Simulation summary

Rb2CuTaS4 (Fddd) by DFT-r2SCAN => ion-clamped dielectric constant (r²SCAN) 3.95